Simulation summary

| Crystal | Symmetry | Theory | Result |
|---|---|---|---|
| Pr3GdAl4O12 | R32 | DFT (r2SCAN) | d$_{NN}$(Al–O) 1.89 Å; d$_{NN}$(Gd–O) 2.35 Å; d$_{NN}$(Pr–O) 2.43 Å |
| Mn2P2O7 | P21/c | r2SCAN+U | d$_{NN}$(P–O) 1.52 Å; d$_{NN}$(Mn–O) 2.13 Å |